Within BEEF-vdW, a germanium-on-boron substitution (site 2 of 2) in AlB2P3 (P6_3mc) (1 in 16) is found to have a ΔE_sub of 1.7 eV.

Within DFT-PBEsol, Sc5MnCu4 (P4/mmm) is found to have a volume of 16 Å³/atom.

Within DFT-r2SCAN, a magnesium-on-zinc substitution in RhPt3Zn4 (P4/mmm) (1 in 16) is found to have a cell parameter a of 4.284 Å, a unit-cell parameter c of 6.066 Å, an average bond length at the dopant site (8 nearest neighbors) of 2.656 Å and a volume change per atom of 0.479 %.

Within HSE06+D3(BJ), a 2D sheet of WMo2Se4Te2 (Cm) (1 layer) (remark: doubtful) is found to have an EA of 4.0 eV.

Pt14BiSi20 (Pm) (middle pair) was studied in DFT-PBEsol, where its DOS within ~0.4 eV of E_F equals 0.318 states/eV per atom.

Within N12, a cotunnite-type manganese difluoride(001) slab (Pnma) (10.3 Å film) (remark: not the ground state; doubtful: it includes the strain energy of another functional's geometry) is found to have a surface energy σ of 0.1 J m-2.

A neutral nitrogen interstitial in ZrNb2MoN4 (P3m1) (32-atom cell, from the pure elements) was studied in DFT-r2SCAN, where its energy of formation equals 3.4 eV.

A neutral zirconium-on-strontium antisite defect in SrZrN2 (R-3m) (52-atom cell, from the pure elements) was studied in DFT-HSE06 (remark: doubtful: it includes the strain energy of another functional's geometry), where its energy of formation equals -1.1 eV.